Simulation summary

Formula, Symmetry, Theory, Remark, Result
Hg4Cd2SeS5, "Cm, #8", Stillinger-Weber (force field), -, isotropic shear modulus μ (Hill approximation) 28.01 GPa; Young's modulus (Voigt–Reuss–Hill average) 73.29 GPa; highest zone-center phonon frequency of the computed cell 358.5 cm-1; formation energy referenced to the Cmc21 phases of CdHg2S3 and CdHg2Se3 1.027 meV/atom; Poisson's ratio (Hill) 0.308; longitudinal wave speed cL in a polycrystal 3.833 km s⁻¹
K2AsF5, "I4mm, #107", PET-MAD-S 1.6 (machine-learned potential), without LO-TO splitting, maximum zone-center phonon frequency (no LO-TO splitting) 615 cm-1
GaIn4ScN6, "C2/m, #12", HSE06 hybrid DFT, -, calculated energy band gap 1.58 eV
CuAuAgSbSe4, "I-4, #82", HSE06 hybrid DFT, -, mean atomic volume 25.9 A^3/atom